DFT results

r²SCAN gives rhombohedral Hf3Co4Zn in R-3m, rhombohedral an average screening contribution to the Co 2p3/2 shift of -0.07 eV.